[HSE06] an Al vacancy near the interface of Si3N4 on the polar faces of Al0.25Ga0.75N, 5.8 Å into the Al0.25Ga0.75N from interface 1, the metal face, (0001), of Al0.25Ga0.75N against Si3N4, at a site bonded to 4 N (remark: one site in one model; a metastable level; a broken-symmetry spin state; this method missed its lab check): ε(+1/0) − E_VBM, Al₀.₂₅Ga₀.₇₅N = 0.86 eV, (+1/0) charge transition level below the CBM of Al₀.₂₅Ga₀.₇₅N = 2.87 eV, +1/0 CTL referenced to the VBM of amorphous Si₃N₄ = 0.03 eV, conduction band minimum of amorphous Si₃N₄ minus the (+1/0) charge transition level = 4.42 eV
[G0W0@ωB97X-D3(BJ)//ωB97X-D3(BJ)] gaseous CF3OCF3, name: bis(trifluoromethyl) ether: binding energy of occupied level 7 counted down from the HOMO, degenerate levels counted once = 18.2 eV, binding energy of occupied level 8 counted down from the HOMO, degenerate levels counted once = 19.2 eV
[finite-field PBEsol] Si(110) surface with all other sites capped by H, those unreacted Si-H bonds that were held in place (9 per cell) around the step SiH3CH3(g) → SiH2CH3* + H* (at two bonded surface atoms (bare Ge and bare Ge)), cell area 1.3 nm² (remark: not checked against measurements; each bond is taken as a local mode): combined infrared band strength of their stretches prior to the step, for polarisation normal to the surface = 65 km/mol
[PBEsol ΔSCF on r2SCAN+rVV10 geometries] (0001)-oriented hexagonal La₂O₃ with a hydroxylated surface carrying 10.0 OH sites per nm², C atom (in C4H13HfN2O; bonded to 3 H and N; one of 4 alike) of the adsorbed product of the step O-Hf(NMe2)3* + H2O → O-Hf(NMe2)2(OH)* + HNMe2 (earlier: Hf(NMe2)4 binds at O-H and loses NMe2 as HNMe2), adsorbate coverage of 0.83 per nm² (remark: its lab check passed, but had no case like this; one of several forms of this termination; the surface is metastable, as it has a lower form; the product may have lower forms; a little less sure, as it converged slowly): C 1s core ionization energy (relative to the vacuum level of the surface with no adsorbate, calibrated using one experimental peak) = 288.89 eV
[r2SCAN] amorphous indium gallium zinc oxide with an atomic ratio of In:Ga:Zn = 2:1:3, O atom (bonded to 3 In; 3.72 Å from the defect) at an O vacancy holding two H (charge 0; as two H on metals; the missing O was bonded to 3 In and 1 Zn; nearest metals In at 2.0 Å, In at 2.1 Å, Zn at 2.5 Å, In at 2.6 Å and Zn at 3.2 Å) (remark: not checked against measurements; a learned potential made the glass; with the core hole its sign may differ): O 1s BE shift (initial state only) vs. mean O BE of the defect-free film = -0.27 eV, O 1s binding energy shift without final-state effects, relative to the same atom in the absence of the defect = 0.04 eV
[G0W0@ωB97X-D3(BJ)//ωB97X-D3(BJ)] gaseous TaF5(SMe2), name: (dimethyl sulfide)pentafluorotantalum (remark: not checked against measurements): binding energy of occupied level 7 counted down from the HOMO, degenerate levels counted once = 15.5 eV, binding energy of occupied level 8 counted down from the HOMO, degenerate levels counted once = 15.8 eV, binding energy of occupied level 9 counted down from the HOMO, degenerate levels counted once = 16.3 eV, binding energy of occupied level 10 counted down from the HOMO, degenerate levels counted once = 16.7 eV, binding energy of occupied level 11 counted down from the HOMO, degenerate levels counted once = 17.1 eV, binding energy of occupied level 12 counted down from the HOMO, degenerate levels counted once = 17.3 eV
[HISS] bixbyite yttrium sesquioxide, substitutional zinc impurity at the yttrium site (Zn_{Y}), on Y bonded to 6 O at 2.28 Å on average, magnetization 2 μB per cell at charge +1 and 1 μB per cell at charge 0 (remark: the same atoms are lower as another defect; such values missed their lab check): luminescence band width at 0 K for capture of an electron by the defect with charge +1 = 0.56 eV
[harmonic transition-state theory on optB88-vdW//rev-vdW-DF2] elementary step NH₃* → NH₂* + H* on EtCp-covered Rh(111) (1.9 EtCp nm⁻²), surface cell area 1.57 nm² (remark: the same calculation in rev-vdW-DF2 missed its lab check on clean surfaces' barriers): log10 kf(200 °C) in s⁻¹ = 3.0, log10 kf(300 °C) in s⁻¹ = 4.8, log10 kf(400 °C) in s⁻¹ = 6.1, common logarithm of the rate constant of the back reaction in s⁻¹ per site, at 300 °C and unit coverages = 4.6, log10 of the reactive sticking coefficient at 300 °C, neglecting site blocking by the layer = -5.4
[rev-vdW-DF2] α-cristobalite SiO₂(101) with a single-silanol density of 4.9 nm⁻², band of the rock of CH3 bonded to Si (mixed with the antisymmetric Si-C stretch of CH3 bonded to Si; motion of the slab's own bonds; the 3rd highest in wavenumber of 3 such; 2 modes per cell) at the reacting site before the step O-SiMe3* + SiH(NMe2)3 → O-SiH(NMe2)2* + SiMe3(NMe2) (earlier: SiMe3(NMe2) binds at O-H and loses NMe2 as HNMe2), cell area 1.6 nm² (remark: such values missed their lab check in r2SCAN+rVV10; less sure, as it couples to atoms that were held): ω_harm (intensity-weighted mean) = 659 cm^-1
[HSE06 on r2SCAN geometries] low-density a-InGaZnO₄ (ρ = 4.75 g/cm³), O atom (bonded to 1 In and 2 Ga; to 2 Ga and 1 Zn without the defect; 2.61 Å from the defect) at an O vacancy holding two H (charge 0; as two H on metals; the missing O was bonded to 2 In, 1 Ga and 1 Zn; nearest metals In at 2.0 Å, Ga at 2.3 Å, Zn at 2.6 Å, In at 2.6 Å and Zn at 3.5 Å) (remark: such values missed their lab check; a learned potential made the glass; includes a lasting rearrangement of the glass): ¹⁷O C_Q = 5.33 MHz
[HSE06 on r2SCAN geometries] amorphous In-Ga-Zn oxide (In:Ga:Zn = 3:1:1), O atom (bonded to 1 In, 1 Ga and 1 Zn; 3.48 Å from the defect) at interstitial H (charge -1; as a hydroxyl; nearest metals Zn at 2.5 Å, In at 2.6 Å, In at 2.6 Å, Ga at 2.6 Å and In at 2.9 Å) (remark: such values missed their lab check; a learned potential made the glass; metals trap two of the electrons, and in HSE06 such forms are almost never as stable as charge +1; includes a lasting rearrangement of the glass): ¹⁷O C_Q = 4.50 MHz
[PBEsol] wurtzite AlN with Ca on 16.7% of the cation sites and Hf on 16.7% of the cation sites, (0001) film at -2% biaxial strain, one quasi-random Al32Ca8Hf8N48 cell, lowest unconstrained path found for polarization reversal in 48 formula units (remark: not checked against measurements): barrier height for polarization switching = 38.2 meV per formula unit
[r2SCAN+rVV10] antipolar Pbca phase of ZrO₂ with La and Nb substituted on 6.25% and 6.25% of the cation sites, respectively, epitaxially strained to the (001) plane of the polar phase at 0% biaxial strain, in its own lowest-energy orientation, single Zr₂₈La₂Nb₂O₆₄ SQS (remark: not checked against measurements): film energy relative to the polar orthorhombic phase (Pca2_1) film = -11.2 meV per formula unit
[PBE0-D3(BJ)/SMD//B3LYP-D4] aqueous H₃PO₄ etching of the Hf–O bond of Hf(OH)₃-OAl(OH)₂(H₂O) (cluster model of doped/mixed HfO₂), plus 3 explicit H2O, etchant conc. 1 M, route beginning with attachment of the incoming group to the metal (remark: this method missed its lab check; includes the metal's uptake of water; the metal may hold too few waters; forms with a further bridge, which can be much lower, were left out): ΔG of the reactant complex vs. separated reactants (25 °C) = -86.5 kJ/mol, relative Gibbs energy of TS1 (Hf-O formation, 25 °C, separated reactants taken as zero) = -56.4 kJ/mol, G_rel of the intermediate after coordination of a new non-water ligand to the metal and before bond cleavage (25 °C, reference: separated reactants) = -111.9 kJ/mol, Gibbs energy of the Hf–O cleavage transition state (TS2) at 25 °C measured from the reactants at infinite separation = -72.3 kJ/mol, ΔGPC relative to isolated reactants (T = 25 °C) = -114.5 kJ/mol
[HSE06-D3(BJ) on r2SCAN+rVV10 geometries] one oxygen atom on free-standing monolayer hexagonal BN with a six-atom pore (one missing hexagon) (remark: barely checked against measurements): Eb (most stable site, vs. free atom, positive when bound) = 5.31 eV, E_ads(½ O₂) at the deepest site = -2.63 eV, ΔE_trap at the deepest site (relative to a pristine-sheet adatom, negative if trapped) = -3.92 eV
[TASK] substitutional C on an O site near the amorphous HfO₂/amorphous InGaZn₄O₇ interface, in the amorphous HfO₂, 0.2 Å away from interface 1 (remark: one site in one model; a metastable level in HSE06; includes a wider rearrangement of the stack; the same calculation in HSE06 missed its lab check): +3/+2 CTL referenced to the VBM of amorphous InGaZn₄O₇ = 1.81 eV, +1/0 CTL referenced to the VBM of amorphous InGaZn₄O₇ = 1.72 eV
[PBEsol ΔSCF on r2SCAN+rVV10 geometries] a-Si₃N₄ with 4.3 NH₂/nm² and 4.3 NH/nm², C atom (bonded to 3 H and N; one of 8 alike) of intact adsorbed Ti(NMe2)4, adsorbate coverage of 0.86 per nm² (remark: not checked against measurements; one small patch, and a learned potential made the glass; the surface is metastable, as it has a lower form; partly dissociated, with a bond stretched by over 18%; a bond of the surface opens): C 1s core-level shift vs. C bonded to 3 H and N in gas-phase Ti(NMe2)4, averaged over 8 such atoms = -0.87 eV
[DD-PBE0 on HSE06 geometries] ferroelectric orthorhombic hafnium(IV) oxide, substitutional titanium impurity at the hafnium site adjacent to an oxygen vacancy (Ti_{Hf}–V_{O}), charge -1, spin 1/2, on the O site with 4 Hf at a mean 2.18 Å, about C1 symmetry, nucleus: Hf with 6 O at 2.05 to 2.22 Å, 3.35 Å from the atom with the most spin, mean of 2 alike (remark: hardly checked against measurements for such a metal; the electron may be partly the host's own; the isotropic part lacks core polarization): Hf-177 isotropic HFCC = -20.7 MHz, ¹⁷⁷Hf dipolar HFC A_dip (A∥ = A_iso + 2A_dip) = -0.93 MHz
[r2SCAN with a full core hole] amorphous In-Ga-Zn oxide (In:Ga:Zn = 4:1:1), O atom (neighbours Zn at 1.97 Å (which has 4 O), In at 2.10 Å (6 O), In at 2.11 Å (6 O), In at 2.39 Å (6 O)), defect-free, quenched sample 7, rearranged to a lower form, 1 eV broadening, energy scale calibrated to ZnO's measured peak (remark: such values missed their lab check; a learned potential made the glass): E_onset (O K-edge, σ = 0.25 Mb) = 531.49 eV, E_centroid (O K-edge XAS, 528–548 eV) = 538.64 eV, oxygen K-edge absorption peak energy (1st of 2 peaks) = 532.7 eV, O K-edge absorption peak energy (2nd of 2 peaks) = 539.9 eV
[r2SCAN+rVV10] wz-GaN:Sr,Zr with 12.5% Sr and 12.5% Zr as percentages of all cation sites, σ = 0, Ga₃₆Sr₆Zr₆N₄₈ SQS (one configuration), homogeneous P reversal, wurtzite → h-BN-like → inverted wurtzite (remark: this method missed its lab check; real films switch at far lower fields): intrinsic Ec from the steepest slope of the path (forward) = 28.4 MV/cm, intrinsic coercive field from max. dE/dP along the path, backward switching = 28.2 MV/cm
[LAK on r2SCAN geometries] amorphous In-Ga mixed oxide with a molar In-to-Ga ratio of 3:1, O atom (neighbours Ga at 1.86 Å (which has 4 O), In at 2.09 Å (5 O), In at 2.22 Å (5 O); 2.57 Å from the defect) at an O vacancy (charge 0; the missing O was bonded to 3 In and 1 Ga; nearest metals Ga at 1.6 Å, In at 2.0 Å, In at 2.3 Å, In at 2.7 Å and Ga at 3.4 Å) (remark: such values missed their lab check; a learned potential made the glass; it may ionize in a larger cell): ¹⁷O C_Q = 4.77 MHz, asymmetry parameter η of the electric field gradient tensor = 0.51
[r2SCAN on r2SCAN+rVV10 geometries] AlN(10-10), with one NH2 on each top Al and one H on each top N, F atom (bonded to Al of the surface; accepting an H bond from N) of reacted WF6 (split into F5H2NW (with NH2 from the slab, on N) and F (on Al)), coverage 1.08 per nm² (remark: other products may be lower): ground-state partial charge on F from Bader analysis = -0.86 e, Bader charge on core-ionised F, counting the hole's positive charge = -0.02 e, number of electrons gained by the adsorbate on core-hole formation from Bader analysis, which overestimates the charge transfer = 0.17
[r2SCAN] rutile TiO2 (space group P42/mnm), Al on Ti's site next to Mg on Ti's site, charge -3 (remark: such values missed their lab check, which had only other elements): Ti 2p core-electron binding energy shift ΔCEBE referenced to defect-free bulk (initial-state model, mean of 2 atoms at a distance of 3.1 Å from the defect centre) = -0.36 eV, initial-state Ti 2p core-level binding-energy shift relative to the perfect crystal (single atom 4.4 Å from the defect center, lower value of the 2 inequivalent sites at that distance) = -0.25 eV, initial-state ΔEB(Ti 2p) w.r.t. perfect crystal (one atom at r = 4.4 Å from defect center, higher-valued of 2 site types at this r) = -0.01 eV
[HISS] Mo vacancy near the amorphous SiO₂/monolayer MoS₂ interface, 3.1 Å from interface 2 on the monolayer MoS₂ side, 6-fold S-coordinated site (remark: one site in one model; includes a wider rearrangement of the stack; the carrier is trapped on other atoms nearby; not converged with the cell's size; the same calculation in HSE06 missed its lab check): Et − EV (+1/0, ML MoS₂) = 0.22 eV, Et − EV (0/-1, ML MoS₂) = 0.87 eV